Simulation summary

r2SCAN predicts that an O atom (bonded to 2 In and 1 Ga; 2.82 Å from the defect) at an O vacancy (charge +2; the missing O was bonded to 4 In; nearest metals In at 2.1 Å, In at 2.2 Å, In at 2.4 Å, In at 2.7 Å and In at 3.2 Å) in amorphous ternary oxide containing indium and gallium in a mole ratio of 2 to 1 (remark: not checked against measurements; a learned potential made the glass; without the cell's charged background, about 0.2 eV higher per unit of positive charge; with the core hole its sign may differ) has an initial-state O 1s core-level binding energy shift relative to the O average in the defect-free film of 0.03 eV and an initial-state ΔBE(O 1s) vs. the same atom without the defect of 0.23 eV.

r2SCAN+rVV10 gives the initially bare Cu<sub>2</sub>O(111) surface at HBr coverage of 0.8 nm⁻² (1.24 nm² slab cell) (remark: a rebuilt layer, which a real surface needn't reach; its electronic state is in doubt) a mean Bader charge before modification of surface Cu bonded to 1 Br of the added atoms of 0.32 e, a mean Bader charge of surface Cu bonded to 1 added Br, after modification of 0.52 e, a mean length of the intact back bonds to Cu, O before the modification (surface Cu bonded to 1 Br of the added atoms) of 2.370 Å and a mean length of the intact back bonds to Cu, O after the modification (surface Cu bonded to 1 Br of the added atoms) of 2.648 Å.

HSE06 on r2SCAN geometries predicts that a Ga atom (bonded to 4 O; 3.60 Å from the defect) at an O vacancy holding two H (charge +2; as one H on metal and a hydroxyl; the missing O was bonded to 3 Ga; nearest metals Ga at 1.9 Å, Ga at 2.0 Å, Ga at 2.1 Å, Zn at 3.0 Å and Ga at 3.1 Å) in amorphous Ga-Zn oxide (Ga:Zn = 5:1) (remark: such values missed their lab check; a learned potential made the glass) has a ⁷¹Ga quadrupolar coupling constant C_Q of 15.2 MHz.

r2SCAN gives an O atom (bonded to 4 In; 2.95 Å from the defect) at interstitial H (charge -1; as H on metal; nearest metals In at 1.9 Å, In at 1.9 Å, In at 2.8 Å, Ga at 3.0 Å and Ga at 3.1 Å) in a-InGaZnO (In:Ga:Zn = 2:3:1) (remark: such values missed their lab check; a learned potential made the glass; usually not the lowest form at this charge; includes a lasting rearrangement of the glass) a ¹⁷O quadrupolar coupling constant C_Q of 4.23 MHz and an asymmetry parameter η of the electric field gradient tensor of 0.09.

r2SCAN-D4//PBE0-D3(BJ) predicts that the gas-phase reaction As(iPr)3 → AsH(iPr)2 + propene (remark: not checked against measurements) has a H<sub>TS</sub> − H<sub>reactants</sub> at 298 K, single step of 232.2 kJ/mol.

PBEsol predicts that the P<sub>Se</sub> defect in 2H-WSe<sub>2</sub> (2H polytype, at the measured lattice, charge -1, C3v symmetry, local vibrational mode: the 2nd highest of 2, 2-fold degenerate) has a harmonic wavenumber of 333 1/cm.

PBE0-D3(BJ)//ωB97X-D3(BJ) gives the gas-phase addition MoO2Cl2 + GeH4 → Mo(GeH3O)(OH)Cl2 (remark: not checked against measurements) a Δ<sub>r</sub>H(298 K) of -21.2 kJ/mol.

PBE0-D3(BJ)//ωB97X-D3(BJ) gives the gas-phase dissociative ionization e⁻ + V(NtBu)Br3 → VBr3 + NtBu⁺ (rearranged) + 2 e⁻ (remark: not checked against measurements; the double hybrid and the other functionals disagree) a reaction threshold energy from thermochemistry at 0 K of 9.61 eV.

HSE06+D3(BJ) predicts that a near-interface V_S–F complex for h-BN on single-layer MoS<sub>2</sub> (z = 1.5 Å into the MoS<sub>2</sub> monolayer, with z = 0 at interface 1) (remark: one site in one model) has a net spin polarization N↑ − N↓ in charge state 0 of 1 μ_B, a minimum bond length at the F atom (F–Mo bond), charge state 0 of 2.134 Å, an IAO charge of the F atom, charge state 0 of -0.52 e and a largest Hirshfeld atomic magnetic moment, on Mo, in charge state 0 of 0.79 μ_B.

rev-vdW-DF2 predicts that CH<sub>3</sub>CH<sub>2</sub>I(ads) on N(CH<sub>3</sub>)<sub>2</sub>-precovered Mo(110) with a N(CH<sub>3</sub>)<sub>2</sub> areal density of 4.5 × 10^14 cm⁻² (slab cell with a surface area of 1.12 nm²) (remark: the program warned about an electronic state; the layer rearranges into a higher form than its reference, and a lower one may exist) has a Bader charge on the adsorbate (net) of -0.16 e, an adsorption-induced work function change of -0.14 eV and an upper end of the adsorbate's harmonic vibrational spectrum of 3076 1/cm.

RPBE//r2SCAN+rVV10 gives the reaction O-H* + Ni(acac)2 → O-Ni(acac)* + Hacac (first ligand exchange) on OH-terminated α-Al<sub>2</sub>O<sub>3</sub>(0001) with a bridging-OH coverage of 15.3 per nm² (in-plane supercell area 1.37 nm²) (remark: r2SCAN+rVV10 missed its lab check on barriers; a spin crossing wasn't calculated) a ΔE<sub>TS</sub> with reactants at infinite separation as reference of 2.18 eV and a ΔE‡_rev (adsorbed products) of 0.38 eV.

r2SCAN gives a nearest-neighbor H<sub>i</sub>–W<sub>Hf</sub> pair in HfZrO<sub>4</sub> (#7) (polar orthorhombic phase, Hf and Zr in alternate (001) planes, charge 0, C1 symmetry, atom: the defect's H, with 1 W, 2 O and 1 Zr as neighbours) an on-site force constant along the stiffest axis (all other atoms fixed) of 16.1 eV/Å², an on-site IFC (intermediate axis, other atoms fixed) of 5.77 eV/Å², a lowest eigenvalue of the single-atom Hessian (all other atoms frozen) of 5.21 eV/Å² and a H − D isotopic difference in harmonic zero-point vibrational energy (ZPVE) of 81 meV.

r2SCAN+rVV10 predicts that cleavage on the (0001) plane of GaSe (P63/mmc) (β-GaS-type structure, cut between atomic planes 3.31 Å apart, with Se outermost on both sides) (remark: on a k-mesh that may miss the band edges) has a theoretical band-gap energy at an unrelaxed cleavage opening of 1.4 Å of 1.81 eV, a theoretical band-gap energy at an unrelaxed cleavage opening of 1.9 Å of 1.88 eV, a theoretical band-gap energy at an unrelaxed cleavage opening of 2.6 Å of 1.94 eV and a theoretical band-gap energy at an unrelaxed cleavage opening of 3.6 Å of 1.99 eV.

r2SCAN+rVV10 predicts that the band of the Si-N stretch of NH2 bonded to Si (mixed with the motion of the slab's own bonds; 2 modes per cell) at the reacting site after the step N-H* + RuCp2 → N-Ru(C5H5)* + CpH on NH<sub>2</sub>/NH-terminated β-Si<sub>3</sub>N<sub>4</sub>(0001) (6.0 NH<sub>2</sub> nm⁻², 6.0 NH nm⁻²) (1.5 nm² per periodic cell) (remark: such values missed their lab check in r2SCAN+rVV10; the product may have lower forms) has a lowest harmonic frequency in the band of 855 1/cm and a highest harmonic frequency in the band of 865 1/cm.

PBEsol on HSE06 geometries gives a nearest-neighbor F<sub>i</sub>–Mg<sub>Si</sub> pair in 4H-SiC (#186) (4H polytype, charge +1, spin 1, on the quasi-cubic site of Si, about Cs symmetry, nucleus: Si with 4 C at 1.85 to 1.89 Å, 1.85 Å from the atom with the most spin, mean of 2 alike, the lower in isotropic coupling's size of 2 such) (remark: the isotropic part lacks core polarization) an isotropic hyperfine interaction with the ²⁹Si nucleus of 9.03 MHz and a silicon-29 dipolar hyperfine coupling constant (A∥ − A<sub>iso</sub>)/2 of 0.10 MHz.

r2SCAN gives an O atom (bonded to 2 In and 2 Zn; to 2 In and 1 Zn without the defect; 3.86 Å from the defect) at interstitial H (charge -1; as a hydroxyl; nearest metals Zn at 2.5 Å, In at 2.5 Å, Zn at 2.5 Å, In at 2.6 Å and Zn at 2.6 Å) in amorphous InGaZnO<sub>4</sub> quenched at 3 K/ps (remark: not checked against measurements; a learned potential made the glass; it may ionize in a larger cell; metals trap two of the electrons, and in HSE06 such forms are almost never as stable as charge +1; includes a lasting rearrangement of the glass; without the cell's charged background, about 0.2 eV higher per unit of positive charge; with the core hole its sign may differ) an initial-state O 1s core-level binding energy shift relative to the O average in the defect-free film of -0.30 eV and an initial-state ΔBE(O 1s) vs. the same atom without the defect of 0.10 eV.

r2SCAN gives cleavage through a sheet of Pt on Ti sites in the (100) plane of TiN (Fm-3m) (2.79 Pt per nm² or 1 per 4 primitive cells of the plane, neutral cell, cut between atomic planes 2.12 Å apart, with Ti and N outermost on both sides, with Pt in the crystal before cleaving) a partial charge on platinum from Bader analysis of 0.20 e, a minimum Pt-N distance of 1.941 Å and an out-of-plane expansion at the sheet of 0.19 Å.

PBEsol predicts that IrAl(110) / SiO<sub>2</sub>(0001) α-quartz (O-terminated) coincidence interface containing interstitial C (one impurity atom per 1.27 nm², near-coincidence match of 10:6 surface cells, in-plane rotation 0°, misfit accommodated by straining SiO<sub>2</sub> 1.4% and -0.6%) (remark: the same calculation in r2SCAN missed its lab check; an idealized interface, with no sites tried inside the SiO2; the partner has distorted; the conductor would break within itself first; the fracture surfaces are metastable; the bare oxygen-rich face may have a lower form) has a Δ(2γ_int) per solute atom in the Rice-Wang model, solute on the IrAl fracture surface (negative = embrittling) of 0.88 eV.

HSE06 predicts that O interstitial near the interface of SiO<sub>2</sub> and Si<sub>0.75</sub>Ge<sub>0.25</sub>(110) strained to Si (0.6 Å into the Si0.75Ge0.25 from interface 1, bonded to 2 Si at charge 0) (remark: one site in one model; shallow levels aren't counted) has a stable charge state q for E<sub>F</sub> anywhere in the Si<sub>0.75</sub>Ge<sub>0.25</sub> band gap of 0.00 e.

PBEsol predicts that Cl diffusion along the coincidence interface of Mo(110) with Si-terminated 3C-SiC(111) (6:5 surface unit cells, twist angle 19.5°, in-plane strain in SiC of 2.3% and 0.2%) (remark: the same calculation in r2SCAN missed its lab check; an idealized interface) has an excess energy of Cl on a substitutional site over the most favorable Cl configuration there of 0.00 eV, a relative stability of the Cl_Mo–V_Mo pair (energy above the most stable Cl state there) of 0.66 eV and an energy difference between the Cl interstitial or interstitialcy and the most stable state of Cl there of 0.79 eV.

r2SCAN gives interstitial H near the interface of amorphous La2O3 on amorphous SiO2 (4.2 Å into the amorphous SiO2 from interface 1, bonded to 1 O at charge +1, bonded to 1 Si at charge -1) (remark: one site in one model; not converged with the cell's size; its depth differs with its charge; the same calculation in HSE06 missed its lab check) an ε(+1/-1) − E<sub>VBM</sub>, a-La<sub>2</sub>O<sub>3</sub> of 2.43 eV.

r2SCAN ΔSCF on r2SCAN+rVV10 geometries predicts that a Cl atom (in AlCl2; bonded to Al; one of 2 alike) of the adsorbed product of the step N-H* + AlCl3 → N-AlCl2* + HCl on α-cristobalite SiO<sub>2</sub>(101) slab carrying 4.9 NH<sub>2</sub> per nm² of surface (coverage 0.61 × 10¹⁴ cm⁻²) (remark: not checked against measurements; one of several forms of this termination; the surface is metastable, as it has a lower form; the product may have lower forms) has a ΔBE(Cl 2p3/2) vs. Cl bonded to Al in AlCl<sub>3</sub>(g) of -3.06 eV, an initial-state contribution to the Cl 2p3/2 core-level shift relative to Cl bonded to Al in gas-phase AlCl<sub>3</sub> of -2.31 eV and an electronic relaxation part of the chlorine 2p3/2 XPS shift, referenced to Cl attached to Al in AlCl<sub>3</sub> vapour of -0.75 eV.

binary-encounter-Bethe (BEB) theory on G0W0 levels//ωB97X-D3(BJ) gives gaseous HNO3 (name: nitric acid) (remark: not checked against measurements) an electron-impact TICS at 15 eV of 0.308 Å², an electron-impact TICS at 20 eV of 1.22 Å², an electron-impact TICS at 30 eV of 3.12 Å², an electron-impact TICS at 50 eV of 5.18 Å², an electron-impact TICS at 70 eV of 6.00 Å² and an electron-impact TICS at 100 eV of 6.30 Å².

r2SCAN molecular dynamics predicts that one impact of a neutral 25 eV H atom on H-Si(100)(2×1) with one Si-H bond on each dimer atom (normal incidence, impact parameter 1.92 Å to Si (1.2 Å below the top) and 0.14 Å to another Si (2.5 Å below the top), slab at 0 K, depths below the host's highest atom, negative above it) (remark: the pseudopotentials make the closest collision's repulsion too low; one trajectory, not a mean) has a projectile d<sub>NN</sub> (t = 5.6 fs) of 1.05 Å, a projectile d<sub>NN</sub> (t = 6.4 fs) of 0.69 Å, a projectile d<sub>NN</sub> (t = 9.3 fs) of 1.50 Å, a projectile d<sub>NN</sub> (t = 12.2 fs) of 0.84 Å, a projectile d<sub>NN</sub> (t = 15.2 fs) of 1.39 Å and a projectile d<sub>NN</sub> (t = 18.3 fs) of 3.11 Å.